Computed values

| crystal | symmetry | system | method | result |
|---|---|---|---|---|
| BaGd2Se4 | No. 62 | at 300 K | r2SCAN+rVV10 | lattice contribution to the thermal conductivity parallel to a 1.4 W m-1 K-1; κ_L along b 3.5 W m-1 K-1; lattice thermal conductivity along [001] 1.7 W m-1 K-1 |
| hexagonal gadolinium oxysulfide | No. 164 | at 600 K | r2SCAN | lattice contribution to the thermal conductivity parallel to a 7.3 W m-1 K-1; κ_L along b 7.3 W m-1 K-1; lattice thermal conductivity along [001] 5.2 W m-1 K-1 |
| Cs2Cr2USe6 | C2/m | at 600 K | r2SCAN+rVV10 | lattice contribution to the thermal conductivity 0.72 W m-1 K-1; lattice thermal conductivity without isotope scattering 0.72 W m-1 K-1; phonon thermal conductivity κ_ph in grains of size 100 nm 0.62 W m-1 K-1; lattice heat diffusivity 0.52 mm²/s; constant-volume volumetric heat capacity ρc_v 1.39 MJ/(m³ K); heat-capacity-weighted anharmonic linewidth (% of frequency) 4.1 |
| Pd3V2S8 | No. 164 | at 300 K | r2SCAN+rVV10 | lattice contribution to the thermal conductivity 2.6 W m-1 K-1; lattice thermal conductivity without isotope scattering 2.6 W m-1 K-1; phonon thermal conductivity κ_ph in grains of size 100 nm 1.7 W m-1 K-1; lattice heat diffusivity 1.6 mm²/s; constant-volume volumetric heat capacity ρc_v 1.63 MJ/(m³ K); heat-capacity-weighted anharmonic linewidth (% of frequency) 0.89 |
| Ba2MgSeO6 | No. 225 | at 600 K | r2SCAN | lattice contribution to the thermal conductivity 4.2 W m-1 K-1; lattice thermal conductivity without isotope scattering 4.2 W m-1 K-1; phonon thermal conductivity κ_ph in grains of size 100 nm 3.1 W m-1 K-1; lattice heat diffusivity 1.4 mm²/s; constant-volume volumetric heat capacity ρc_v 3.08 MJ/(m³ K); heat-capacity-weighted anharmonic linewidth (% of frequency) 5.4 |
| hexagonal praseodymium(III) oxide | - | at 300 K | r2SCAN | lattice contribution to the thermal conductivity parallel to a 5.2 W m-1 K-1; κ_L along b 5.2 W m-1 K-1; lattice thermal conductivity along [001] 5.0 W m-1 K-1 |
| Y2SiCl2 | P-3m1 | at 300 K | r2SCAN+rVV10 | lattice contribution to the thermal conductivity parallel to a 11 W m-1 K-1; κ_L along b 11 W m-1 K-1; lattice thermal conductivity along [001] 1.3 W m-1 K-1 |
| arsenopyrite-type RuSbTe | - | at 300 K | r2SCAN | lattice contribution to the thermal conductivity 18 W m-1 K-1; lattice thermal conductivity without isotope scattering 19 W m-1 K-1; phonon thermal conductivity κ_ph in grains of size 100 nm 9.0 W m-1 K-1; lattice heat diffusivity 10 mm²/s; constant-volume volumetric heat capacity ρc_v 1.75 MJ/(m³ K); heat-capacity-weighted anharmonic linewidth (% of frequency) 0.24 |